With r2SCAN+SOC, we obtain for La substituting for Ba in Ba2Mg6In (C2/m) (1 in 8) a DOS near E_F (about ±0.4 eV) of 0.583 states/eV per atom.

Calculations on PtPdTc2O8 (#2) with DFT-PBEsol yield a DOS near E_F (about ±0.4 eV) of 0.587 states/eV per atom and a ΔH_mix relative to TcPdO4 (P21/c) and TcPtO4 (P21/c) of -2.477 meV/atom.

With DFT-HSE06, we obtain for Mg3ZrPt2 (Pmc21) a DOS near E_F (about ±0.4 eV) of 0.413 states/eV per atom.

Calculations on a neutral O vacancy (next to 1 Cu and 3 Ga) in CuGa4AlO8 (F-43m) (28-atom cell) with HSEsol yield a DOS near E_F (about ±0.4 eV) of 0.000 states/eV per atom.

With DFT-PBEsol, we obtain for a neutral iron vacancy in Ga2CoFe (#123) (32-atom supercell) a DOS near E_F (about ±0.4 eV) of 0.862 states/eV per atom, an electron spin polarization in an energy window around E_F of -22.69 %, a net magnetic moment of the simulation cell (spin only) of 2.047 μ_B and a largest local magnetic moment (spin contribution) of 1.099 μ_B.

Calculations on Ta3Te4 (P63/m) with DFT-r2SCAN yield a DOS near E_F (about ±0.4 eV) of 0.373 states/eV per atom.

Calculations on C substituting for N in HfZr2N (R-3m) (1 in 7) with DFT-HSE06 yield a DOS near E_F (about ±0.4 eV) of 0.691 states/eV per atom.

With DFT-HSE06, we obtain for zirconium substituting for tungsten in Mo3WTa (#107) (sublattice concentration 1/5) a DOS near E_F (about ±0.4 eV) of 0.345 states/eV per atom.

With DFT-PBEsol, we obtain for a neutral titanium vacancy (site 2 of 2) in NbTiC (#160) (24-atom supercell) a DOS near E_F (about ±0.4 eV) of 0.644 states/eV per atom.

With DFT-PBEsol, we obtain for palladium substituting for copper (site 1 of 4) in Al2Cu4Ni (#160) (25% Pd doping) a DOS near E_F (about ±0.4 eV) of 0.460 states/eV per atom.

With r2SCAN+SOC, we obtain for the neutral hydrogen interstitial in Sn3GeSi10 (#8) (42-atom supercell) a DOS near E_F (about ±0.4 eV) of 0.072 states/eV per atom.

With DFT-PBEsol, we obtain for gold substituting for platinum (site 3 of 4) in NiPt4Fe4Mn (#99) (6.25% Au doping) (remark: not the ground state) a DOS near E_F (about ±0.4 eV) of 0.827 states/eV per atom, an electron spin polarization in an energy window around E_F of -32.53 %, a net magnetic moment of the simulation cell (spin only) of 68.89 μ_B and a largest local magnetic moment (spin contribution) of 3.461 μ_B.

With BEEF-vdW, we obtain for scandium substituting for hafnium in Au4MnHf (#123) (sublattice concentration 1/4) a DOS near E_F (about ±0.4 eV) of 0.408 states/eV per atom, an electron spin polarization in an energy window around E_F of 10.80 %, a net magnetic moment of the simulation cell (spin only) of 16.03 μ_B and a largest local magnetic moment (spin contribution) of 3.994 μ_B.

Calculations on phosphorus substituting for silicon (site 5 of 5) in Sn5Ge2Si5 (#156) (sublattice concentration 1/15) with HISS yield a DOS near E_F (about ±0.4 eV) of 0.088 states/eV per atom.

With HSE12s, we obtain for bismuth substituting for germanium (site 1 of 5) in Sn4Si4C3Ge5 (#1) (sublattice concentration 1/10) a DOS near E_F (about ±0.4 eV) of 0.098 states/eV per atom.

With DFT (LDA), we obtain for antimony substituting for molybdenum (site 2 of 2) in Mo2TiS6 (#8) (sublattice concentration 1/6) a DOS near E_F (about ±0.4 eV) of 0.379 states/eV per atom.

Calculations on Pd3Pt2 (#139) with SOGGA yield a DOS near E_F (about ±0.4 eV) of 1.667 states/eV per atom.

Calculations on AgPdSrBa (#5) with DFT-HSE06 yield a DOS near E_F (about ±0.4 eV) of 0.443 states/eV per atom.

Calculations on SrPdZnGa (R3m) with rMS-RPBEl yield a DOS near E_F (about ±0.4 eV) of 0.448 states/eV per atom.

Calculations on boron substituting for carbon in NbTi4C4 (#87) (sublattice concentration 1/16) with DFT-HSE06 yield a DOS near E_F (about ±0.4 eV) of 0.292 states/eV per atom.

With r2SCAN-L, we obtain for GaAlIn2Zr4 (#123) a DOS near E_F (about ±0.4 eV) of 0.606 states/eV per atom.

Calculations on Mg2Zr5ScRu4 (I4/mmm) with rMS-RPBEl yield a DOS near E_F (about ±0.4 eV) of 0.568 states/eV per atom.

Calculations on titanium substituting for scandium (7-fold site) in Ir3Sc4 (#166) (sublattice concentration 1/16) with r2SCAN+SOC yield a DOS near E_F (about ±0.4 eV) of 0.494 states/eV per atom.

With DFT-PBEsol, we obtain for Ga2InMg9 (#123) a DOS near E_F (about ±0.4 eV) of 0.395 states/eV per atom.

Calculations on Ag4PtCu4 (#139) with DFT-r2SCAN yield a DOS near E_F (about ±0.4 eV) of 0.266 states/eV per atom.

With r2SCAN+rVV10, we obtain for thallium substituting for aluminum in AlTi3C (#166) (sublattice concentration 1/7) a DOS near E_F (about ±0.4 eV) of 0.647 states/eV per atom.

Calculations on IrCoLaGe2 (#119) with DFT (LDA) yield a DOS near E_F (about ±0.4 eV) of 0.682 states/eV per atom.

Calculations on a neutral aluminum vacancy in AlPdMg5 (#123) (56-atom supercell) with HSEsol yield a DOS near E_F (about ±0.4 eV) of 0.304 states/eV per atom.

Calculations on a neutral sulfur-on-tin antisite defect in Ni3SnS2Se2 (#5) (32-atom supercell) with DFT-PBEsol yield a DOS near E_F (about ±0.4 eV) of 0.731 states/eV per atom.

Calculations on Ru2CuZn9 (P4/mmm) with r2SCAN+SOC yield a DOS near E_F (about ±0.4 eV) of 0.386 states/eV per atom.

With DFT-r2SCAN, we obtain for a neutral zirconium vacancy (next to 12 Zr) in Zr11Y (#191) (36-atom supercell) a DOS near E_F (about ±0.4 eV) of 1.168 states/eV per atom.

With DFT-r2SCAN, we obtain for a neutral palladium vacancy (site 2 of 4) in Pd9TaMg2 (#123) (24-atom supercell) a DOS near E_F (about ±0.4 eV) of 0.571 states/eV per atom.